DFT results

| crystal | symmetry | method | calculated least direct gap [eV] | density [g/cm³] | energy above competing phases [meV/atom] |
|---|---|---|---|---|---|
| Ba₄In₆O₁₃ | Iba2 | HSEsol | 1.68 | 6.83 | 34 |